| compound | space group | case | method | remark | result | measured |
|---|---|---|---|---|---|---|
| InZnPdBa | R3m, No. 160 | - | HSE | without LO-TO splitting | highest-frequency Γ mode without LO–TO splitting 172 1/cm | - |
| YPO2F2 | P-4m2 | - | optB88-vdW | - | volume 12.7 Å^3/atom | - |
| MoHfTaS₆ | P3m1, No. 156 | - | r2SCAN+D3(BJ) | without LO-TO splitting | highest-frequency Γ mode without LO–TO splitting 436 1/cm | - |
| GaNa₄I₅ | I4/m, No. 87 | - | r²SCAN | - | D_calc 3.852 g/cm3; mean nearest-neighbor separation 3.226 Å; lattice parameter a 10.28 Å; c 6.502 Å; mean distance d_avg of the 6 nearest atoms from the Na site 3.242 Å | - |
| NaLiTa2S4 | P-3m1 | -1% biaxial strain in the (0001) plane | LDA+SOC | - | calculated E_g 0.58 eV | - |
| W₂Hf₃ | R-3m, No. 166 | on the lattice of Ta3W2 | vdW-DF3-opt2 | - | D(E) averaged from about 0.2 eV below to about 0.2 eV above E_F 0.914 states/eV per atom | - |
| InRb₂Br₅ | P4/mmm, No. 123 | - | SevenNet-l3i5 (machine-learned potential) | - | volume 41.6 Å^3/atom | - |
| Li₂KRbSe₂ | P4mm, No. 99 | - | r²SCAN | - | formation energy per atom -1.41 eV/atom | - |
| Al₃ScN₄ | Amm2, No. 38 | +2% biaxial strain in the (010) plane | DFT-LDA | - | calculated E_g 2.75 eV | - |
| Sc₂Sr₂O₅ | C2/m, No. 12 | - | RPA@r2SCAN | - | formation energy per atom -3.42 eV/atom | - |
| L12 Ni₃Ti | Pm-3m, No. 221 | - | AM05 | - | bulk modulus B 213 GPa | - |
| L12 CrPd3 | Pm-3m | +6.75% shear strain between [110] and [001] | SevenNet-0 (machine-learned potential) | not the ground state | elastic strain energy 16.64 meV/atom; tangential stress 5.132 GPa | - |
| ZnSrC₂O₆ | R-3, No. 148 | - | GGA-PBEsol | - | reciprocal of the direction-averaged inverse hole effective mass 2.534 mₑ; G_H 31.25 GPa; Young's modulus E in the Hill approximation 84.33 GPa; elastic stiffness constant C11 176.2 GPa; elastic stiffness constant C12 87.71 GPa | - |
| Cu₂Pt₃Ba | P6/mmm, No. 191 | - | MACE-MPA-0 (machine-learned potential) | - | bulk modulus B 115 GPa | - |
| MnO | Cmc2₁, No. 36 | -1% biaxial strain in the (001) plane | r²SCAN | - | ω_max(Γ) of the simulation cell 509.4 1/cm; highest spin magnetic moment among all atomic sites 4.063 μ_B; elastic strain energy 1.033 meV/atom; average in-plane stress (tensile positive) -1.288 GPa | unstrained MnO (Fm-3m): ordered moment 4.79 μB (for Mn) |
| KRbSr2Bi2 | P4mm | - | r2SCAN+D4 | - | volume 46.6 Å^3/atom | - |
| ScIn2AlN4 | P2/m | - | r²SCAN | - | calculated E_g 1.42 eV | - |
| ZrTa₃N₄ | P-6m2, No. 187 | on the lattice of Ta3NbN4 | r²SCAN | - | calculated E_g 0.00 eV | - |
| InZnAgCu | F-43m, No. 216 | - | PET-OMAD-S (machine-learned potential) | - | elastic stiffness constant C11 87.10 GPa; elastic stiffness constant C12 99.57 GPa; elastic stiffness constant C44 15.27 GPa | - |
| Zr₄Ge₂CN | P-3m1, No. 164 | - | HSE | - | D(E) averaged from about 0.2 eV below to about 0.2 eV above E_F 0.312 states/eV per atom; G_H 99.98 GPa; Young's modulus E in the Hill approximation 249.8 GPa; elastic stiffness constant C11 275.5 GPa; elastic stiffness constant C12 98.98 GPa; elastic stiffness constant C13 112.9 GPa | - |
| Ca2HfZrSbP3 | Pm | +0.5% biaxial strain in the (001) plane | TASK | - | D(E) averaged from about 0.2 eV below to about 0.2 eV above E_F 0.088 states/eV per atom | - |
| Ga₂PSb | P3m1, No. 156 | -0.5% uniaxial strain along [1-100] | r²SCAN | - | calculated E_g 0.00 eV | - |
| Al3NPAs | P3m1 | - | vdW-DF2 | - | volume 18.9 Å^3/atom | - |
| CsAuS | Cmcm | - | evGW0@PBEsol | - | calculated E_g 3.09 eV | - |
| CaLaYAg | P4mm | - | PET-OMat-S (machine-learned potential) | - | volume 31.4 Å^3/atom | - |
| MgBaS₂O₈ | P-3m1, No. 164 | - | HSE | - | calculated direct gap E_g,dir 7.658 eV | - |
| Pb₃SnS₃Se | R3m, No. 160 | - | r²SCAN | - | lattice parameter a 4.232 Å; c 41.48 Å; D_calc 7.091 g/cm3; mean nearest-neighbor separation 2.972 Å | - |
| Sn₄SeS₅ | Pm, No. 6 | - | HSE12s | doubtful: it includes the strain energy of another functional's geometry | energy of mixing ΔE_mix (reference states: Sn₂Se₃ and Sn₂S₃, both in space group R-3m) -0.318 meV/atom | - |
| W3SiGe5 | C2 | +1.8% shear strain between [001] and [010] | GGA-PBEsol | without LO-TO splitting | highest-frequency Γ mode without LO–TO splitting 353 1/cm | - |
| Sn2SiGe4C | Cm | - | MS2 | doubtful: it includes the strain energy of another functional's geometry | energy of mixing ΔE_mix (reference states: Sn₂Si₅C and Sn₂Ge₅C, both in space group Cmm2) -13.64 meV/atom | - |
| Zn₄Ca₃BaGe₄ | C2/m, No. 12 | - | GGA-PBEsol | - | v_L (polycrystal) 4.487 km/s; polycrystalline shear wave velocity 2.704 km/s; Debye temperature from elastic constants 315.5 K | - |
| In2Al3As5 | I-4m2 | - | r²SCAN | without LO-TO splitting | highest-frequency Γ mode without LO–TO splitting 375 1/cm | - |